| Compound | Symmetry | System | Theory | Remark | Result |
|---|---|---|---|---|---|
| Al(C2H5)2I adsorbed on Al/Cu-terminated θ-CuAl2(101) | - | - | detailed balance with unit sticking on RPBE//rev-vdW-DF2 | the same calculation in rev-vdW-DF2 missed its lab check on binding energies; a bond is so stretched that an adsorbate may be little more than its pieces | log10 of the desorption rate constant in s⁻¹ at 200 °C 11.5; log10 of the desorption rate constant in s⁻¹ at 300 °C 12.3; log10 of the desorption rate constant in s⁻¹ at 400 °C 12.9 |
| gaseous VI | - | name: vanadium monoiodide | binary-encounter-Bethe (BEB) theory on Hartree-Fock orbitals with an ωB97M-V threshold | not checked against measurements; its ionization threshold is unsure | total electron impact ionisation cross-section at 8 eV 0.240 Å²; total electron impact ionisation cross-section at 10 eV 1.21 Å²; total electron impact ionisation cross-section at 12 eV 2.92 Å²; total electron impact ionisation cross-section at 15 eV 5.26 Å²; total electron impact ionisation cross-section at 20 eV 7.87 Å²; total electron impact ionisation cross-section at 30 eV 10.4 Å² |
| HfZrO4 (hafnium zirconium oxide) | Pc, #7 | defect pair of a W atom occupying a Hf lattice site and an Y atom occupying a Hf lattice site (W_Hf–Y_Hf), polar orthorhombic phase, Hf and Zr in alternate (001) planes, charge 0, spin 1/2, about C1 symmetry, nucleus: W with 7 O at 1.89 to 2.25 Å, part of the defect and with the most spin | r2SCAN on HSE06 geometries | - | local spin population from Voronoi analysis 0.724 electrons |
| reaction Ti(CH3)Cl3* + H* → Ti(CH3)Cl2* + HCl* on Al-terminated γ-TiAl(110) precovered with 8.8 H per nm² | - | 1.37 nm² cell | RPBE//rev-vdW-DF2 | only an estimate, as no saddle converged | activation energy relative to the separately adsorbed reactants 1.93 eV; difference in gas-referenced transition-state energy between the covered and clean surfaces (covered − clean) -0.12 eV |